Simulation summary

Within r²SCAN, S diffusion along the Σ11 (113)[1-10] symmetric tilt grain boundary in fcc Ag (remark: this method missed its lab check) is found to have a migration barrier of the pair of substitutional S and a vacancy on Ag sites (along [1-10]) of 0.52 eV, a migration barrier of the pair of substitutional S and a vacancy on Ag sites (along [33-2]) of 0.72 eV, a migration barrier of the S interstitial or interstitialcy (along [1-10]) of 0.73 eV and a migration barrier of the S interstitial or interstitialcy (along [33-2]) of 0.90 eV.